We ran EAM (force field) on WNi3 (space group Pmmn) (remark: doubtful: it relaxed to a cell whose proportions differ from the given one's by over 8%) and found that its bulk modulus B is 188 GPa.
We ran PET-OMat-S (machine-learned potential) on NbTi2Si3C6 (space group P3m1) and found that its bulk modulus B is 177 GPa.
When Li3NbO4 (space group I-43m) is calculated with r²SCAN, the bulk modulus B is 105 GPa.
When ScV2Ga4 (space group I4/mmm) is calculated with GGA-PBEsol, the bulk modulus B is 133 GPa.
When La3Au3Bi2AsH3 (space group R3) is calculated with r²SCAN, the bulk modulus B is 71 GPa.
When CaYCo2Al (space group Imm2) is calculated with r²SCAN, the bulk modulus B is 83 GPa.
We ran SevenNet-l3i5 (machine-learned potential) on V6PdPt (space group Pm-3) and found that its bulk modulus B is 196 GPa.
We ran GGA-PBEsol on MoPt3 (space group Pm-3m) and found that its bulk modulus B is 278 GPa.
We ran r2SCAN+D3(BJ) on ZrP2O6Cl2 (space group P-3m1) and found that its bulk modulus B is 50 GPa.
We ran MACE-MPA-0 (machine-learned potential) on Ti5WCu4 (space group P4/mmm) and found that its bulk modulus B is 122 GPa.
We ran GGA-PBEsol on ZrCo5 (space group F-43m) and found that its bulk modulus B is 209 GPa.
When CuAl2NSe2 (space group I-4m2) is calculated with PET-MAD-S 1.6 (machine-learned potential), the bulk modulus B is 103 GPa.